First-principles data

* clean Si(001)-(2×1) surface with As as the topmost atomic layer, neutral Te atom on Si's site, 2.36 nm² surface cell: HSE06-D3(BJ)//r2SCAN+rVV10 (remark: r2SCAN+rVV10 missed its lab check; its electronic state is in doubt) segregation energy to the 4th atomic layer from the 9th, under a dimer row (negative = energetically favored) 0.08 eV